Computed values

formula & system & functional & remark & result \\
\hline
HBr-modified monoclinic HfO2(-111) (0.8 HBr/nm², starting from the bare surface) & recoil ejection of HfBr from the surface, outward-normal kick to the whole HfBr group incl. shared ligands, 6 Hf-O and 2 Br-Hf bonds to the surface, Hf 2.03 Å below the highest atom, 1.31 nm² cell, 0 K, one trajectory, 22.89 eV recoil & r2SCAN molecular dynamics & - & ΔE_pot at 116.8 fs 12.53 eV; ΔE_pot at 142.3 fs 12.62 eV; ΔE_pot at 169.3 fs 13.29 eV; ΔE_pot at 200.8 fs 14.73 eV; ΔE_pot at 233.8 fs 16.02 eV; ΔE_pot at 269.8 fs 16.36 eV \\
restructured variant of non-crystalline Si3N4 carrying both NH and F & one impact of a neutral 50 eV Ar atom, incident at 75° from the normal, on a line that passes 1.95 Å from F 0.4 Å below the top and 1.99 Å from H 0.7 Å above the top, slab at 0 K, depths below the host's highest atom, negative above it & r2SCAN molecular dynamics & one trajectory, not a mean; a learned potential made the glass & ΔE_pot at 25.9 fs 0.00 eV; ΔE_pot at 30.1 fs 0.03 eV; ΔE_pot at 55.5 fs 0.22 eV; ΔE_pot at 76.8 fs 7.22 eV; ΔE_pot at 100.2 fs 4.47 eV; ΔE_pot at 127.9 fs 5.64 eV \\
O/W(110) at a coverage of 1.2 atoms/nm² & recoil ejection of WO from the surface, WO with its shared ligands kicked outward normal to the surface, its W bonded to 10 surface W atoms and its O atoms making 2 bonds to surface W, W 1.16 Å under the uppermost atom, 0.85 nm², 0 K, one run at 11.56 eV recoil & r2SCAN molecular dynamics & - & ΔE_pot at 16.13 fs 1.48 eV; ΔE_pot at 33.46 fs 3.29 eV; ΔE_pot at 54.46 fs 4.69 eV; ΔE_pot at 78.46 fs 6.83 eV; ΔE_pot at 105.46 fs 7.99 eV; ΔE_pot at 138.46 fs 9.45 eV \\
bare Si(111), with adatoms and rest atoms (2×2) & one impact of a neutral 25 eV Ar atom, normal incidence, b = 1.28 Å and 1.35 Å to Si atoms at 1.3 Å and 1.8 Å below the top respectively, Ts = 0 K, depth counted from the highest atom of the host, positive below & r2SCAN molecular dynamics & one trajectory, not a mean & ΔE_pot at 34.5 fs 10.18 eV; ΔE_pot at 45 fs 9.28 eV; ΔE_pot at 87.2 fs 17.12 eV; ΔE_pot at 165.2 fs 14.18 eV; ΔE_pot at 237.2 fs 12.56 eV; ΔE_pot at 288.2 fs 11.21 eV \\
α-quartz SiO2(0001) with 9.7 geminal silanols per nm², after adding 2.8 HF per nm² & one impact of a neutral 25 eV Ar atom, incident along the normal, aimed at a point 0.1 Å from the highest Si atom, on a line that passes 1.57 Å from H 1.6 Å above the top and 1.78 Å from O 1.6 Å above the top, slab at 0 K, depths below the host's highest atom, negative above it & r2SCAN molecular dynamics & the total energy wasn't well conserved; one trajectory, not a mean & ΔE_pot at 392.4 fs 7.58 eV; ΔE_pot at 554.4 fs 4.57 eV \\
F/Al(111) at a coverage of 7.3 atoms/nm² & recoil ejection of AlF from the surface, 9.413 eV of recoil energy imparted along the outward normal to the entire AlF moiety, attached via 3 Al–F bonds with its Al lying 1.58 Å beneath the topmost atom, 0.83 nm² simulation cell, 0 K, single run & r2SCAN molecular dynamics & - & ΔE_pot at 129.48 fs 7.13 eV \\
(100) surface of TiN, initially bare, where 11.2 N per nm² are each replaced by 2 O & recoil ejection of O from the surface, O atom 0.08 Å below the topmost atom, with 2 O-Ti bonds to the surface, 11.31 eV recoil along the outward surface normal, 0.71 nm² cell, 0 K, single trajectory & r2SCAN molecular dynamics & - & ΔE_pot at 4.71 fs 1.38 eV; ΔE_pot at 9.97 fs 4.08 eV; ΔE_pot at 15.22 fs 6.14 eV; ΔE_pot at 22.88 fs 7.45 eV; ΔE_pot at 31.93 fs 8.22 eV; ΔE_pot at 42.42 fs 8.83 eV \\
fluorinated α-Al2O3(0001), with 15.3 bridging F per nm², then modified (O replaced by 2 F: 1.5 per nm²) & recoil ejection of AlF2 from the surface, 11.42 eV of recoil energy imparted along the outward normal to the entire AlF2 moiety, attached via 3 Al–F bonds with its Al lying 1.10 Å beneath the topmost atom, 1.37 nm² simulation cell, 0 K, single run & r2SCAN molecular dynamics & - & ΔE_pot at 94.11 fs 8.62 eV \\